Simulation summary

According to r2SCAN+rVV10, In3Mg2As3Te2 (Imm2) has a heat of formation of -0.59 eV per atom.
According to r2SCAN+U+rVV10, CuGa2Ge4O12 (C2) has a density ρ of 4.95 g/cc.